Simulation summary

| Crystal | Symmetry | System | lab value | Theory | Result |
|---|---|---|---|---|---|
| MnAu3S4 | I-42m | - | - | TM | net spin moment 0.26 Bohr magnetons per atom |
| hexagonal SrPdSb | P6̄m2 | +3% uniaxial strain along [1-100] | - | LAK | cell volume per atom 28.6 Å^3/atom |
| tetragonal gallium nitride | P4₂/mnm | - | GaN (hexagonal, P63mc): band gap = 3.45 eV | HSE | calculated bandgap 3.19 eV |
| monoclinic Ba₂Sb₂S₅ | P2₁/c | - | - | r²SCAN | calculated direct band gap 1.817 eV |
| MnGaSn | I4mm | on the lattice of MnAlSn | - | HSE | calculated direct band gap 1.730 eV |
| L12 ZrRh₃ | - | - | - | HSE | calculated bandgap 0.00 eV |
| Mg2Cu3Zn3 | Amm2 | - | - | PET-MAD-S 1.6 (machine-learned potential) | cell volume per atom 14.2 Å^3/atom |
| monoclinic GaAl₃N₃P | Cm | - | - | LDA | cell volume per atom 12.5 Å^3/atom |
| rhombohedral W₂GaC | R3m | - | - | SevenNet-0 (machine-learned potential) | isotropic shear modulus μ (Hill approximation) 48.04 GPa; Young's modulus (Voigt–Reuss–Hill average) 133.3 GPa; elastic stiffness c11 272.3 GPa; elastic stiffness c12 146.5 GPa; elastic stiffness c13 158.1 GPa; elastic stiffness c33 311.9 GPa |
| Ca4PdPtAu2P4 | Imm2 | - | - | HSE | isotropic shear modulus μ (Hill approximation) 39.17 GPa; Young's modulus (Voigt–Reuss–Hill average) 101.6 GPa; highest Gamma-point phonon wavenumber of the calculated cell 359.3 cm^-1; Poisson's ratio (Hill) 0.297; vL (polycrystal) 4.524 km s⁻¹; transverse elastic wave velocity in the polycrystal 2.433 km s⁻¹ |
| cubic LiInCu₄ | F4̄3m | - | - | HSE | lowest ω_opt(Γ) (< 0 if imaginary) 74.24 cm^-1 |
| orthorhombic AuC₂N₃ | Cmcm | -1.2% biaxial strain in the (001) plane | - | r²SCAN+D3(BJ) | cell volume per atom 13.4 Å^3/atom |